Simulation summary

| formula | symmetry | system | method | remark | result |
|---|---|---|---|---|---|
| C | Fd-3m | Mo on C's site, charge 0, spin 1, about Td symmetry, nucleus: C with 4 C at 1.54 to 1.56 Å, 2.96 Å from the atom with the most spin, mean of 12 alike | r2SCAN on HSE06 geometries | in a test radical the isotropic part was over 25% off the all-electron value | isotropic ¹³C hyperfine coupling a -0.22 MHz; axial ¹³C hyperfine coupling b (A∥ = a + 2b) 0.68 MHz |
| 4H-silicon carbide | - | fluorine in an interstitial position next to boron incorporated on the silicon sublattice, 4H polytype, charge -1, spin 1/2, on the quasi-cubic site of Si, about C1 symmetry, nucleus: C with 3 Si at 1.80 to 1.83 Å and 1 F at 1.90 Å, with the most spin | PBEsol on HSE06 geometries | this charge is never the stable one | isotropic ¹³C hyperfine coupling a 57.7 MHz; axial ¹³C hyperfine coupling b (A∥ = a + 2b) 50.1 MHz; net spin on the atom (in its Voronoi cell) 0.525 electrons |